First-principles data

formula	symmetry	system	theory	average volume per atom [Å3/atom]
Cu₂Y₂Mg₂As₃P	No. 8	-	HISS	20.2
Co₄IrTa	No. 216	-	HSE	12.7
thortveitite-type Sc₂Ge₂O₇	No. 12	+0.75% biaxial strain in the (100) plane	GGA-PBEsol	12.5
Zn₄BaSi₃	No. 123	-	PET-OMat-S (machine-learned potential)	19.5